rev-vdW-DF2 predicts that H<sub>2</sub> adsorbed on Al-terminated γ-TiAl(110) precovered with 7.3 I per nm² (simulation cell of 1.37 nm² in the surface plane) (remark: the surface itself rearranges; the layer rearranges into a lower form than its reference; an adsorbed state may be short-lived; the search may have missed a lower arrangement of the layer; may include a further rebuilding of the surface) has a H-H bond length within the adsorbate of 0.75 Å.

rev-vdW-DF2 predicts that H<sub>2</sub> adsorbed on Cl-precovered (5.2 nm⁻²) Si-terminated TaSi<sub>2</sub>(10-12) (simulation cell of 1.53 nm² in the surface plane) has a H-H bond length within the adsorbate of 0.75 Å.